compound	space group	case	functional	remark	result
amorphous In-Ga oxide (In:Ga = 3:1)	-	In atom (bonded to 6 O; 3.88 Å from the defect) at an O vacancy (charge +2; the missing O was bonded to 4 In and 1 Ga; nearest metals Ga at 2.2 Å, In at 2.2 Å, In at 2.4 Å, In at 2.5 Å and In at 2.6 Å)	LAK on r²SCAN geometries	such values missed their lab check, which had only other elements; a learned potential made the glass; includes a lasting rearrangement of the glass	C_Q (e²qQ/h) of ¹¹⁵In 228 MHz
methylated amorphous SiO2 as a model for SiOCH, with 2.8 Si–CH3 nm⁻² and 1.4 OH nm⁻²	-	reaction O-H* + MoCp2H2 → O-MoH2(C5H5)* + CpH (MoCp2H2 = bis(cyclopentadienyl)dihydridomolybdenum), 1.45 nm² cell, gas at 10 Pa	transition-state theory on ωB97M-V//r²SCAN+rVV10	r2SCAN+rVV10 missed its lab check on sticking probabilities; one patch of a glass that a learned potential made; the slab may have a lower form	Arrhenius parameter Ea for the rate constant from the adsorbed state at 250 °C 2.04 eV; lg(k/s⁻¹) for the reaction starting from the adsorbed state, 250 °C -8.1; base-10 logarithm of the reverse rate coefficient in s⁻¹ at 250 °C 2.3; log10 of the reaction probability at 250 °C -17.3
C40 NbSi2(0001) / 7 atomic planes of N-terminated rock-salt TiN(111) / C40 NbSi2(0001) junction	-	listed from the bottom up, matched at 3:7:3 surface cells, strained by up to 3.3%, each crystal's close-packed rows turned from the last one's by 17° then 17°	r2SCAN	an idealized interface	net areal charge density σ_Bader of the lower NbSi2 9.9 e/nm²; electrons lost per unit area by the TiN (Bader analysis, negative if gained) -19.9 e/nm²; net Bader charge per area of the upper NbSi2 9.9 e/nm²
(111) surface of cubic bixbyite Y2O3, initially clean, after substitution of 2 Cl for each of 0.5 O atoms per nm²	-	reaction O(surface) + Cl2(g) → 2 Cl(surface) + 1/2 O2(g), 1.94 nm² cell	rev-vdW-DF2//r²SCAN+rVV10	not checked against measurements	avg. reaction energy, zero to current coverage -2.85 eV
gas-phase reaction PCl2I → PCl2 + I	-	-	CCSD(T)//PBE0-D3(BJ)	-	bond dissociation enthalpy at 298 K 183.4 kJ/mol
non-crystalline Si3N4 with 4.3 surface NH2 and 4.3 surface NH per square nanometer	-	reaction [C4H8O]* + Ru(PhEt)(Et-chd) → [C4H8O]Ru(PhEt)* + Et-chd (Ru(PhEt)(Et-chd) = (1-ethyl-1,4-cyclohexadiene)(ethylbenzene)ruthenium) at a full inhibitor layer of butanal (bound by butanal → C4H8O*; 0.9 per nm²), 1.16 nm² cell, gas at 10 Pa	transition-state theory on HSE06-D3(BJ)//r²SCAN+rVV10	not checked against measurements; a spectator ligand has slipped on or left its metal; from a constrained structure, not a true saddle; its edge-sharing tetrahedra may be unusually reactive; one patch of a glass that a learned potential made; the constraint may raise the top; the slab has a lower form; with estimated vibrations	lg(k/s⁻¹) for the reaction starting from the adsorbed state, 250 °C -22.3
amorphous InGaZnO4 of low density (5.24 g/cm³)	-	Zn atom (bonded to 4 O; 3.62 Å from the defect) at an O vacancy holding one H (charge +1; as H on metal; the missing O was bonded to 2 In and 1 Zn; nearest metals In at 2.0 Å, In at 2.1 Å, Zn at 2.2 Å, Zn at 3.1 Å and Ga at 3.2 Å)	HSE06 on r²SCAN geometries	such values missed their lab check; a learned potential made the glass	zinc-67 quadrupolar coupling C_Q 24.8 MHz
the Σ5 (310)[001] symmetric tilt grain boundary in fluorite NiSi2	-	-	r2SCAN	not checked against measurements; the cut leaves faces that lie above the crystal's plain ones	ideal work of separation 2.39 J m⁻²
polar orthorhombic (Pca21) ZrO2 with Mg on 6.25% of the cation sites and compensating vacancies on 3.12% of the O sites	-	(001) film at 0% biaxial strain, one quasi-random Zr30Mg2O62 cell, single domain, axis 1 the long one and 3 along the polarization as counted from fluorite	PBEsol	not checked against measurements	d33,f along the film normal -0.52 pm/V
interstitial hydrogen near the interface between amorphous Al2O3 and the underlying amorphous In3GaZn2O8	-	5.8 Å into the amorphous Al2O3 from interface 1, bonded to 1 O at charge +1, bonded to 2 Al at charge -1	HISS	one site in one model; its depth differs with its charge; the same calculation in HSE06 missed its lab check	effective U for charge state 0 -3.35 eV
SiBr2 adsorbed on Si-terminated ZrSi2(021) (axes c < a < b)	-	-	rev-vdW-DF2	this method missed its lab check; some starts fell apart, so it may be short-lived	ΔE_ads (negative for stable adsorption) -2.38 eV; E_f [HBr(g)/SiH4(g)/H2(g) reference] -2.60 eV
N on O's site in a stack of monoclinic HfO2(010) between Mo(110) electrodes with 5.6 more O per nm²	-	1.7 Å from the electrode's outer plane at interface 1, at a site bonded to 2 Hf + 1 Mo, 9.4×10¹³ per cm²	PBEsol	one site in one model	Bader electrons gained by the electrode from the defect -0.26; Bader charge of the N atom -1.43 e
rupture of the Si–N linkage of Si(NH2)3-NH2, a molecular model of silicon nitride, by HF together with H3PO4 in aqueous medium	-	3 further explicit waters, etchant at 1 mol/L, its parts already together, associative path	ωB97M-V/SMD//B3LYP-D4	this method missed its lab check	relative Gibbs energy of the pre-reactive complex (25 °C, separated reactants as zero) -31.8 kJ/mol; ΔG‡(TS1) vs. separated reactants (Si–F formation, 25 °C) -8.5 kJ/mol; ΔG(INT1, adduct) at 25 °C relative to separated reactants -94.5 kJ/mol; second-intermediate free energy referenced to the free reactants (adduct, 25 °C) -81.9 kJ/mol; free energy of the third transition state (Si–O bond forming, hydrogen transfer) with respect to the isolated reactants at 25 °C -62.2 kJ/mol; Gibbs energy ΔG at 25 °C of the third intermediate (an adduct) referenced to infinitely separated reactants -135.2 kJ/mol
HfZrO4	P-1	Br on O's site, an ordered alloy, on the 2i site with 1 Hf + 2 Zr + 1 O neighbours at a mean 2.20 Å	DD-RSH-CAM	-	shortest Br–Hf separation, defect charge +1 2.50 angstrom; distance of the Br atom from the lattice site, charge +1 0.84 angstrom; shortest Br–Zr separation, defect charge 0 2.49 angstrom; distance of the Br atom from the lattice site, charge 0 0.87 angstrom; shortest Br–Hf separation, defect charge -1 2.47 angstrom; distance of the Br atom from the lattice site, charge -1 1.16 angstrom
Si0.5Ge0.5(001)-(2×1):H, with the reaction site excluded from the H coverage	-	reaction SiH2Cl2(g) → SiH2Cl* + Cl* (dissociative adsorption) at the two atoms of one dimer (bare Si and bare Si), 2.46 nm² cell	transition-state theory on HSE06-D3(BJ)//r²SCAN+rVV10	r2SCAN+rVV10 missed its lab check on barriers; one random arrangement of the alloy	log10 of the rate constant in s⁻¹ from the adsorbed state at 800 °C 11.2; log10 of the rate constant in s⁻¹ from the adsorbed state at 1000 °C 11.3
+2 charged peroxide defect (self-trapped holes) in amorphous indium gallium zinc oxide (In:Ga:Zn = 2:1:3)	-	on atoms within a few Å of an O site at the top of the valence band, originally bonded to Zn at 1.93 Å, In at 2.04 Å, In at 2.07 Å	HISS	a learned potential made the glass; not checked against measurements, and a related check on crystals missed; one site in one model	(+2/0) CTL below the CBM 1.97 eV; (+2/0) CTL above the VBM 1.23 eV